First-principles data

r²SCAN gives a neutral vacant In site (11-fold site) in tetragonal ScCoIn5 (P4/mmm) (28-atom cell, μi = μi(pure element)) a formation energy of 0.92 eV.
HSE gives W substituting for Bi in Bi4Si3O12 (I-43d) (1 in 8) (remark: doubtful: the result may have an error that comes from the set-up or the analysis) a largest atomic spin magnetic moment of 1.605 Bohr magnetons.
GGA-PBEsol predicts that a substitutional Ni impurity at the Ru site (next to 4 Al, 1 Pt, 5 Ru and 4 Ti) in tetragonal TiRu2Pt2Al3 (P4mm) (substituted fraction x = 1/8) has a density of states within about 0.4 eV of the Fermi energy of 0.392 states/eV per atom.
r²SCAN predicts that a substitutional Ag impurity at the Bi site in tetragonal Sc5SnBi4 (I4/m) (substituted fraction x = 1/12) has a cell length a of 9.457 angstrom, a c-axis lattice parameter of 5.979 angstrom, a ⟨dNN⟩ (dopant site, 6-fold coordination) of 3.093 angstrom and a ΔV/V (per-atom volumes) of -0.432 %.